compound & space group & case & functional & remark & result & observed \\
\hline
Cs₄PdNiAs₄ & C2/m & - & PET-OMat-S (machine-learned potential) & - & lowest optical phonon at the zone centre (negative if imaginary) 35.46 cm⁻¹ & - \\
SnSi2Ge3 & C222 & - & PET-OMat-S (machine-learned potential) & - & bulk modulus 60 GPa & - \\
Ge7C & P3m1 & - & PBE & doubtful & density of states within about 0.2 eV of the Fermi level 0.074 states/eV per atom & - \\
fcc elemental iron & Fm3̄m & - & r2SCAN & not the ground state & density of states within about 0.2 eV of the Fermi level 0.743 states/eV per atom; mean Fermi velocity 4.414 10⁵ m/s; spin polarisation near the Fermi level -65.22 %; largest spin moment on one atom 2.734 μB & ordered moment = 0.7 μB (fcc, for Fe, metastable fcc phase) \\
Ta₂WN₃ & P3 & - & PBEsol & - & density of states within about 0.4 eV of the Fermi level 0.384 states/eV per atom & - \\
EuSrGd₄O₈ & Pmc2₁ & - & PBE+U & - & lattice constant a 3.491 Å; lattice constant b 12.17 Å; lattice constant c 10.25 Å & - \\
ThFe₂ & Fd3̄m & lattice parameters set to ThOs₂ values & PBEsol & - & theoretical band gap 0.00 eV & - \\
CoNi₂AgAl₄ & P4/mmm & - & PET-OMat-S (machine-learned potential) & - & shear modulus (Hill average) 51.91 GPa; Young's modulus (Hill average) 138.8 GPa; elastic constant C11 245.3 GPa; elastic constant C12 56.29 GPa; elastic constant C13 130.5 GPa; elastic constant C33 152.9 GPa & - \\